Computed values

Q: What does BEEF-vdW give for a neutral Pd vacancy defect (site 2 of 3) in Fe4PtPd3 (Cmmm) (cell size N_atoms = 32)?
A: The density of states within about 0.4 eV of the Fermi level is 0.778 states/eV per atom, the spin polarisation near the Fermi level is -60.57 %, the net spin moment of the cell is 51.36 μB and the largest spin moment on one atom is 2.917 μB.

Q: What does DFT-PBEsol give for a Sb substitutional on vanadium (next to 1 S and 5 Se) in ordered MoVS2.5Se1.5 (Pm) (1 out of 4)?
A: The density of states within about 0.4 eV of the Fermi level is 0.509 states/eV per atom, the spin polarisation near the Fermi level is 1.97 % and the largest spin moment on one atom is 0.351 μB.

Task: estimate the DFT (r2SCAN) result for Fe substituting for Zr (8-fold site) in Mn5Si3-type Zr5Si3 (P63/mcm) (1 in 20).
Answer: density of states within about 0.4 eV of the Fermi level 0.490 states/eV per atom, spin polarisation near the Fermi level -1.19 %, net spin moment of the cell 3.618 μB and largest spin moment on one atom 2.872 μB

Task: estimate the DFT (r2SCAN) result for an In substitutional on Pb in Hf5CuPb3 (P6_3/mcm) (1 out of 12).
Answer: density of states within about 0.4 eV of the Fermi level 0.692 states/eV per atom

Q: What does hybrid DFT (HSE06) give for a Li substitutional on Ni in Sc4Ni2ZnGa (R-3m) (1 out of 8)?
A: The density of states within about 0.4 eV of the Fermi level is 0.471 states/eV per atom.

Q: What does r2SCAN+rVV10 give for TiMnGaC (P-6m2)?
A: The density of states within about 0.4 eV of the Fermi level is 0.594 states/eV per atom, the spin polarisation near the Fermi level is 3.52 % and the largest spin moment on one atom is 2.221 μB.

Q: What does HISS give for Ti6Pt7Al16 (Fm-3m)?
A: The density of states within about 0.4 eV of the Fermi level is 0.216 states/eV per atom.

Task: estimate the DFT-PBEsol result for a neutral Ba vacancy defect (9-fold site) in Ba3Ti4O9 (R-3m) (cell size N_atoms = 32).
Answer: density of states within about 0.4 eV of the Fermi level 0.438 states/eV per atom, spin polarisation near the Fermi level 17.10 %, net spin moment of the cell 3.344 μB and largest spin moment on one atom 0.494 μB

Q: What does hybrid DFT (HSE06) give for an In substitutional on Al (next to 8 Al and 3 Mn) in gamma2-Mn5Al8 (R3m) (1 out of 16)?
A: The density of states within about 0.4 eV of the Fermi level is 0.399 states/eV per atom, the spin polarisation near the Fermi level is -23.90 %, the net spin moment of the cell is 36.75 μB and the largest spin moment on one atom is 3.996 μB.

Task: estimate the hybrid DFT (HSE06) result for Sn5Se5S (C2/m).
Answer: density of states within about 0.4 eV of the Fermi level 0.346 states/eV per atom

Task: estimate the DFT (r2SCAN) result for a neutral C-on-Ge antisite (site 2 of 5) in Sn3Si5C3Ge5 (Pm) (32-atom cell).
Answer: density of states within about 0.4 eV of the Fermi level 0.091 states/eV per atom

Q: What does TM give for L12 Ag3In?
A: The density of states within about 0.4 eV of the Fermi level is 0.300 states/eV per atom.

Q: What does r2SCAN+SOC give for a Li substitutional on Ag in Pd5Au2Ag (Pbam) (1 out of 4)?
A: The density of states within about 0.4 eV of the Fermi level is 0.986 states/eV per atom.

Q: What does DFT-PBEsol give for a neutral Cu vacancy defect (next to 10 Cu and 2 Sn) in Cu8Sn (I4/mmm) (cell size N_atoms = 27)?
A: The density of states within about 0.4 eV of the Fermi level is 0.313 states/eV per atom.

Q: What does DFT (r2SCAN) give for an Ir substitutional on W in HfWSi (Pnma) (1 out of 8)?
A: The density of states within about 0.4 eV of the Fermi level is 0.448 states/eV per atom.

Q: What does rMS-RPBEl give for a neutral In antisite on the Au site in Au3In4 (I-43d) (cell size N_atoms = 28)?
A: The density of states within about 0.4 eV of the Fermi level is 0.337 states/eV per atom.

Task: estimate the MS2 result for Pt4Pd5Ge4 (P-1).
Answer: density of states within about 0.4 eV of the Fermi level 0.338 states/eV per atom

Task: estimate the MS-PBEl result for a Ge substitutional on Si in Ca2Pd3Si (R-3m) (1 out of 4).
Answer: density of states within about 0.4 eV of the Fermi level 0.350 states/eV per atom

Q: What does rMS-RPBEl give for an As substitutional on N (site 3 of 7) in Ga6Al2N7P (P3m1) (3.57% As doping)?
A: The density of states within about 0.4 eV of the Fermi level is 0.038 states/eV per atom.

Q: What does DFT (r2SCAN) give for Ti4TaV3C4 (R3m)?
A: The density of states within about 0.4 eV of the Fermi level is 0.749 states/eV per atom.

Task: estimate the DFT-PBEsol result for LaIrGa3 (Fmm2).
Answer: density of states within about 0.4 eV of the Fermi level 0.561 states/eV per atom

Task: estimate the hybrid DFT (HSE06) result for a N substitutional on C (site 2 of 4) in Ta2TiC3 (Pmmm) (16.7% N doping).
Answer: density of states within about 0.4 eV of the Fermi level 0.260 states/eV per atom

Task: estimate the DFT (LDA) result for a P substitutional on C (site 3 of 3) in Ti3VAl2C2 (P-3m1) (8.33% P doping).
Answer: density of states within about 0.4 eV of the Fermi level 0.495 states/eV per atom

Task: estimate the HISS result for La2PtCu3 (Fmmm).
Answer: density of states within about 0.4 eV of the Fermi level 0.491 states/eV per atom